{"formula": "CoGa₃", "sg": "P4₂/mnm, No. 136", "case": "isolated Ge solute atom", "xc": "r²SCAN", "remark": "it replaces Ga", "solution enthalpy at the solid solubility limit [eV]": 0.50, "solute-induced volume change [Å³ per solute atom]": -0.1}
{"formula": "BaMo₆S₈", "sg": "R3̄, No. 148", "case": "isolated Rh solute atom", "xc": "r²SCAN", "remark": "it replaces Mo", "solution enthalpy at the solid solubility limit [eV]": 0.05, "solute-induced volume change [Å³ per solute atom]": -2.6}